Computed values

a-AlBN2/InGaAs2 interface | r²SCAN (remark: a learned potential made the glass; this method failed its lab check) | density of the insulating layer: 2.497 g/cm³ | electronic dielectric constant of the gate insulator: 3.812
a-Ca2Ta2O7/4H-SiC interface | r²SCAN (remark: a learned potential made the glass) | density of the insulating layer: 5.414 g/cm³ | electronic dielectric constant of the gate insulator: 3.303
a-SiO1.45N0.36/monolayer MoS2 interface | r²SCAN (remark: a learned potential made the glass; this method failed its lab check) | density of the insulating layer: 2.407 g/cm³ | electronic dielectric constant of the gate insulator: 2.474
a-LaO1.29N0.14/InGaAs2 interface | r²SCAN (remark: a learned potential made the glass; this method failed its lab check) | density of the insulating layer: 6.147 g/cm³ | electronic dielectric constant of the gate insulator: 4.568
a-Nd0.7Hf0.3O1.65/GaN interface | r²SCAN (remark: a learned potential made the glass) | density of the insulating layer: 7.340 g/cm³ | electronic dielectric constant of the gate insulator: 4.092
a-La0.8Al0.2O1.5/4H-SiC interface | r²SCAN (remark: a learned potential made the glass) | density of the insulating layer: 5.614 g/cm³ | electronic dielectric constant of the gate insulator: 3.909
a-Al0.5Ga0.5O1.29N0.14/Si interface | r²SCAN (remark: a learned potential made the glass; this method failed its lab check) | density of the insulating layer: 3.990 g/cm³ | electronic dielectric constant of the gate insulator: 3.156
amorphous Hf0.7Sr0.3O1.7 on 4H-SiC | r²SCAN (remark: a learned potential made the glass) | density of the insulating layer: 7.397 g/cm³ | electronic dielectric constant of the gate insulator: 3.642
a-Ga2Ti2O7/monolayer WS2 interface | r²SCAN (remark: a learned potential made the glass; this method failed its lab check) | density of the insulating layer: 3.992 g/cm³ | electronic dielectric constant of the gate insulator: 3.950
a-Dy0.7Ge0.3O1.65/4H-SiC interface | r²SCAN (remark: a learned potential made the glass) | density of the insulating layer: 6.979 g/cm³ | electronic dielectric constant of the gate insulator: 3.484
a-Hf0.9Al0.1O1.95/monolayer WSe2 interface | r²SCAN (remark: a learned potential made the glass; this method failed its lab check) | density of the insulating layer: 8.418 g/cm³ | electronic dielectric constant of the gate insulator: 3.997
a-Ta0.6Hf0.4O2.3/monolayer MoS2 interface | r²SCAN (remark: a learned potential made the glass; this method failed its lab check) | density of the insulating layer: 7.550 g/cm³ | electronic dielectric constant of the gate insulator: 4.013
a-Si0.6Hf0.4O2/Ga2AsP interface | r²SCAN (remark: a learned potential made the glass; this method failed its lab check) | density of the insulating layer: 4.301 g/cm³ | electronic dielectric constant of the gate insulator: 2.578
a-Ta0.9Sr0.1O2.35/4H-SiC interface | r²SCAN (remark: a learned potential made the glass) | density of the insulating layer: 6.821 g/cm³ | electronic dielectric constant of the gate insulator: 3.843
a-Y0.6Zr0.4O1.7/GaN interface | r²SCAN (remark: a learned potential made the glass) | density of the insulating layer: 5.171 g/cm³ | electronic dielectric constant of the gate insulator: 4.077
amorphous GaScO3 on InAs | r²SCAN (remark: a learned potential made the glass; this method failed its lab check) | density of the insulating layer: 4.234 g/cm³ | electronic dielectric constant of the gate insulator: 3.668
a-Y0.9Hf0.1O1.55/Ge interface | r²SCAN (remark: a learned potential made the glass; this method failed its lab check) | density of the insulating layer: 5.398 g/cm³ | electronic dielectric constant of the gate insulator: 3.821
a-Ga0.6Si0.4O1.7/GaN interface | r²SCAN (remark: a learned potential made the glass) | density of the insulating layer: 3.469 g/cm³ | electronic dielectric constant of the gate insulator: 2.606
a-Ca0.6Be0.4O/GaN interface | r²SCAN (remark: a learned potential made the glass) | density of the insulating layer: 2.726 g/cm³ | electronic dielectric constant of the gate insulator: 3.006
a-La0.8Ti0.2O1.6/InGaAs2 interface | r²SCAN (remark: a learned potential made the glass; this method failed its lab check) | density of the insulating layer: 5.736 g/cm³ | electronic dielectric constant of the gate insulator: 4.230
a-Hf0.9Zr0.1O2/monolayer WS2 interface | r²SCAN (remark: a learned potential made the glass; this method failed its lab check) | density of the insulating layer: 8.398 g/cm³ | electronic dielectric constant of the gate insulator: 4.052
a-Ti0.7Nb0.3O1.56N0.39/GaN interface | r²SCAN (remark: a learned potential made the glass) | density of the insulating layer: 3.810 g/cm³ | electronic dielectric constant of the gate insulator: 5.602
a-Si0.6Zr0.4O2/InAlAs2 interface | r²SCAN (remark: a learned potential made the glass; this method failed its lab check) | density of the insulating layer: 3.211 g/cm³ | electronic dielectric constant of the gate insulator: 2.837
amorphous Hf0.7Tm0.3O1.85 on InGaAs2 | r²SCAN (remark: a learned potential made the glass; this method failed its lab check) | density of the insulating layer: 9.140 g/cm³ | electronic dielectric constant of the gate insulator: 4.100